Simulation summary

With r2SCAN, we obtain for MnFeCo (I4mm) a magnetic moment of 2.6 μB per atom. Calculations on Pt48B25N20 (P-4) with r2SCAN (remark: the magnetic order is undecided) yield a magnetic moment of 0.1 μB per atom. With r2SCAN, we obtain for Li5BiO (No. 67) a magnetic moment of 0.0 μB per atom. Calculations on SmScRu2Si2 (No. 31) with r2SCAN (remark: 4f moments left out) yield a magnetic moment of 0.0 μB per atom. With r2SCAN+U, we obtain for SrCa3Mn4O12 (No. 26) a magnetic moment of 0.0 μB per atom. Calculations on Cu3Sn2O5 (No. 129) with r2SCAN+rVV10 yield a magnetic moment of 0.0 μB per atom. Calculations on Rb2NiSe3 (No. 2) with r2SCAN yield a magnetic moment of 0.0 μB per atom. With r2SCAN+rVV10, we obtain for GeIr2O7 (No. 20) a magnetic moment of 0.0 μB per atom. Calculations on TaNbS4 (No. 51) with r2SCAN+rVV10 yield a magnetic moment of 0.0 μB per atom. With r2SCAN, we obtain for Cu4MgO3 (No. 13) a magnetic moment of 0.0 μB per atom. With r2SCAN+U+rVV10, we obtain for Cr2Ru2O11 (No. 2) a magnetic moment of 0.0 μB per atom. Calculations on Ba6Si (No. 11) with r2SCAN yield a magnetic moment of 0.0 μB per atom. With r2SCAN+U, we obtain for Cu2Sc2O5 (P21/m) a magnetic moment of 0.0 μB per atom. Calculations on La2ThSi3O11 (No. 201) with r2SCAN yield a magnetic moment of 0.0 μB per atom. With r2SCAN+rVV10, we obtain for Ni2HfZrS6 (P3m1) a magnetic moment of 0.0 μB per atom. With r2SCAN+rVV10, we obtain for half-Heusler LiMnAs a magnetic moment of 0.0 μB per atom. With r2SCAN, we obtain for CrRuP (No. 62) a magnetic moment of 0.0 μB per atom. With r2SCAN, we obtain for ZnAl3O5 (No. 2) a magnetic moment of 0.0 μB per atom. With r2SCAN, we obtain for In3O4 (C2/m) a magnetic moment of 0.0 μB per atom. Calculations on ScIn3S6 (No. 155) with r2SCAN+rVV10 yield a magnetic moment of 0.0 μB per atom. Calculations on Na2OsF7 (No. 147) with r2SCAN (remark: the magnetic order is undecided) yield a magnetic moment of 0.0 μB per atom. Calculations on Ca2Cu2Te3 (P-3m1) with r2SCAN yield a magnetic moment of 0.0 μB per atom. Calculations on B5O3N3 (No. 40) with r2SCAN yield a magnetic moment of 0.0 μB per atom. Calculations on pyrite-type iridium(IV) selenide with r2SCAN+rVV10 yield a magnetic moment of 0.0 μB per atom. With r2SCAN, we obtain for CaMg2Be6Al3N9 (P63) a magnetic moment of 0.0 μB per atom. With r2SCAN, we obtain for V2CoRuGeAs (No. 11) a magnetic moment of 0.0 μB per atom. With r2SCAN+U, we obtain for PbNiO3 (lead nickelate) (No. 148) a magnetic moment of 0.0 μB per atom. Calculations on Bi3RhZrIr3O14 (C2/m) with r2SCAN (remark: the magnetic order is undecided) yield a magnetic moment of 0.0 μB per atom. With r2SCAN, we obtain for Mg2MnNi4Al (I4/mmm) a magnetic moment of 0.7 μB per atom. Calculations on CeTiGe2 (Cmcm) with r2SCAN (remark: the magnetic order is undecided) yield a magnetic moment of 0.2 μB per atom. With r2SCAN, we obtain for Ga7Al4As11 (R3m) a magnetic moment of 0.0 μB per atom. With r2SCAN+U, we obtain for Li2FeF4 (No. 63) a magnetic moment of 0.0 μB per atom.